{"compound": "(112̄0)-oriented InAlO₃ surface", "space_group": "No. 161", "system": "thickness t = 10.3 Å", "method": "SOGGA", "calculated E_g^dir [eV]": 1.913}
{"compound": "Ga2AlSb3", "space_group": "P63mc", "system": "neutral Sb vacancy (next to 3 Al and 1 Ga), 36-atom cell", "method": "PBEsol+D3(BJ)", "remark": "doubtful", "net spin magnetic moment per cell [Bohr magnetons]": 0.256, "largest atomic spin magnetic moment [Bohr magnetons]": 0.025}
{"compound": "NbMoSe₂Te₂", "space_group": "No. 187", "system": "Sb_Nb defect, 1 of 4 replaced", "method": "MACE-MPA-0 (machine-learned potential)", "remark": "doubtful: it includes the strain energy of another functional's geometry", "substitution energy [eV]": 3.0}
{"compound": "K2Li2SnTe4", "space_group": "Fmm2", "system": "(110) surface, 4.3 Å film", "method": "DFT-HSE06", "calculated E_g^dir [eV]": 2.403}
{"compound": "CoMoAs2", "space_group": "P63/mmc", "method": "DFT-r2SCAN", "V/N [Å³ per atom]": 15}
{"compound": "(110)-oriented Ti₅Pd₃ surface", "space_group": "No. 123", "system": "thickness t = 8.2 Å", "method": "DFT-r2SCAN", "density of states N(E) averaged over approximately E_F ± 0.2 eV [states/eV per atom]": 1.093}
{"compound": "Sn2BiSbSe2S3", "space_group": "Cm", "method": "r2SCAN-L", "remark": "doubtful: it includes the strain energy of another functional's geometry", "heat of formation [eV per atom]": -0.4}
{"compound": "InYAl₂N₄", "space_group": "No. 156", "system": "Y_In× defect, +3% biaxial strain in the (0001) plane of the ordered structure, 32-atom supercell, referenced to the pure elements", "method": "OFR2", "remark": "doubtful: it includes the strain energy of another functional's geometry", "E_form [eV]": -2.9}
{"compound": "(001)-oriented platinum surface", "system": "thickness t = 9.8 Å", "measured": "Pt (Fm-3m): mean surface energy = 2.28 J/m² (solid at melting point)", "method": "DFT-PBEsol", "surface energy [J m-2]": 2.3}
{"compound": "MnCoAl12", "space_group": "Amm2", "system": "neutral Mn-on-Al antisite (next to 9 Al and 2 Co), 42-atom cell, from the pure elements", "method": "r2SCAN+rVV10", "remark": "doubtful", "E_form [eV]": -0.5}
{"compound": "(112̄0)-oriented Sc₃Zr surface", "space_group": "No. 187", "system": "thickness t = 9.8 Å", "method": "DFT-HSE06", "density of states N(E) averaged over approximately E_F ± 0.2 eV [states/eV per atom]": 1.063}
{"compound": "ZrAu₆Ag", "space_group": "No. 12", "system": "V_Au× defect (next to 1 Ag, 8 Au and 3 Zr), 32-atom cell, chemical potentials of the pure elements", "method": "r2SCAN+D3(BJ)-ATM", "remark": "doubtful: it includes the strain energy of another functional's geometry", "E_form [eV]": 1.1}